formula	symmetry	case	theory	remark	result
Ca2CrNbO6	C2/m	-	PBEsol	-	total magnetic moment per atom 0.30 μ_B/atom
PtBiSe	Pmn2_1, #31	under +0.75% shear between [001] and [100]	r2SCAN	-	density of states within about 0.2 eV of the Fermi energy 0.526 states/eV per atom; strain energy E_s 0.105 meV per atom; shear stress σ_s 0.194 GPa
CdGeIn2O5	P3m1	-	r²SCAN+rVV10	-	ρ 6.900 g/cm3; mean nearest-neighbour (NN) spacing 2.232 Å; lattice parameter a 3.336 Å; average nearest-neighbor distance at the 3-coordinate In site 2.073 Å
Pb4CGe3	P3m1, #156	-	MS1	-	formation enthalpy 0.61 eV per atom
TiMn2Te6	P-3m1	-	HSE06	doubtful: it includes the strain energy of another functional's geometry	formation enthalpy -0.46 eV per atom
Mn5Pb2Al	I4/mmm	-	HSE06	doubtful: it relaxed to a cell whose proportions differ from the given one's by over 8%	C13 41.31 GPa; C33 32.90 GPa; C44 27.58 GPa; maximum spin magnetic moment on a single atom 4.381 Bohr magnetons; isotropic Poisson ratio (VRH) 0.328; polycrystalline P-wave velocity 2.846 km s⁻¹
FePd2PtNi4	Pmmm	on the lattice of FeCo2PtNi4	BLYP	-	density of states within about 0.2 eV of the Fermi energy 1.097 states/eV per atom; spin polarisation of the electronic states near the Fermi level -52.52 %; maximum spin magnetic moment on a single atom 2.893 Bohr magnetons
Sc3Ni4Zn2	C2/m, #12	-	mBEEF	doubtful: it includes the strain energy of another functional's geometry	formation enthalpy -0.43 eV per atom